DFT results

Sn$_{2}$Ti$_{3}$O$_{10}$ [Cmm2] by r²SCAN → calculated minimum direct band gap 2.18 eV
CaAl(HAsO$_{4}$)(AsO$_{4}$)·2H$_{2}$O [P2$_{1}$] by HSE → calculated minimum direct band gap 5.88 eV
AlSiO$_{3}$ [P$\bar{3}$1m] by HSE → calculated minimum direct band gap 7.20 eV
PtAgPS$_{2}$ [Cmc2$_{1}$] by HSE → calculated minimum direct band gap 1.34 eV, bandgap calculated with spin–orbit coupling (SOC) 0.97 eV
GeTe$_{2}$ [Fdd2] by HSE → calculated minimum direct band gap 1.28 eV, bandgap calculated with spin–orbit coupling (SOC) 1.04 eV; vs experiment: GeTe2 (phase not stated): optical gap 0.84 eV (film, annealed at 80 °C, partly crystallised, Tauc plot)
W$_{2}$InNaO$_{8}$ [P2/c] by r²SCAN → calculated minimum direct band gap 3.73 eV
MnMg$_{3}$Te$_{4}$ [P$\bar{4}$m2] by HSE → calculated minimum direct band gap 3.28 eV
SnAuCsSe$_{3}$ [C2/m] by HSE → calculated minimum direct band gap 1.93 eV, bandgap calculated with spin–orbit coupling (SOC) 1.84 eV